## diamond cubic silicon, Hf at an interstitial site (Hf_i), charge +1, spin 3/2, about Td symmetry, nucleus: Si with 4 Si at 2.32 to 2.46 Å and 1 Hf at 2.52 Å, 2.52 Å from the atom with the most spin, mean of 4 alike
PBEsol on HSE06 geometries results
remark: the isotropic part lacks core polarization
isotropic HFCC of ²⁹Si: -14.4 MHz
²⁹Si anisotropic hyperfine parameter b (with A∥ = a + 2b): -0.20 MHz

## 3C-silicon carbide in F-43m, carbon–silicon divacancy (VC–VSi), 3C polytype, charge 0, spin 1, about C3v symmetry, nucleus: Si with 4 C at 1.83 to 1.91 Å, 1.83 Å from the atom with the most spin, mean of 3 alike
PBEsol on HSE06 geometries results
remark: the isotropic part lacks core polarization
isotropic HFCC of ²⁹Si: 9.35 MHz
²⁹Si anisotropic hyperfine parameter b (with A∥ = a + 2b): 0.01 MHz

## beta-silicon nitride in P63/m, C–vacancy complex (CSi–VN), charge 0, spin 1/2, on the N site with 3 Si at a mean 1.73 Å, about Cs symmetry, nucleus: Si with 3 N at 1.75 to 1.77 Å, 3.28 Å from the atom with the most spin
r²SCAN on HSE06 geometries results
remark: the isotropic part lacks core polarization
isotropic HFCC of ²⁹Si: -11.0 MHz
²⁹Si anisotropic hyperfine parameter b (with A∥ = a + 2b): -1.49 MHz

## alpha-quartz silica in P3221, F–H complex (F_O–H_i), charge +1, spin 1/2, about C1 symmetry, nucleus: Si with 3 O at 1.57 to 1.59 Å and 1 F at 1.79 Å, 1.98 Å from the atom with the most spin
DD-PBE0 on HSE06 geometries results
remark: this charge is never the stable one; the isotropic part lacks core polarization
isotropic HFCC of ²⁹Si: 26.3 MHz
²⁹Si anisotropic hyperfine parameter b (with A∥ = a + 2b): -3.08 MHz